Simulation summary

DD-RSH-CAM gives a ruthenium interstitial defect (Ru(i)) in orthorhombic diantimony triselenide (space group Pnma) a distance from the Ru atom to its nearest neighbour, Sb (charge +3) of 2.52 Å, a distance from the Ru atom to its nearest neighbour, Sb (charge +2) of 2.49 Å and a distance from the Ru atom to its nearest neighbour, Se (charge -2) of 2.52 Å.